DFT results

Compound	Space group	Case	Functional	Remark	Result
Li3Ti3Ir3SnSi2	Imm2	+1.5% biaxial strain in the (100) plane	GGA-PBEsol	-	ΔE vs. the undeformed cell 6.498 meV per atom; mean biaxial stress (tension positive) 4.896 GPa
Al2B3N5	I-4m2	at 10 GPa	GGA-PBEsol	-	mean atomic volume 7.3 A^3/atom
In3BN2P2	P-4m2	+1.5% biaxial strain in the (001) plane	PET-OMAD-S (machine-learned potential)	without LO-TO splitting	maximum zone-center phonon frequency (no LO-TO splitting) 625 cm⁻¹
V-Pd compound V3Pd	Cmmm	-	PBEsol+DMFT	-	maximum long-time d-shell magnetic moment in the paramagnetic phase 0.322 Bohr magnetons; maximum equal-time d-shell moment 1.958 Bohr magnetons; ratio of the quasiparticle effective mass to the band mass 1.319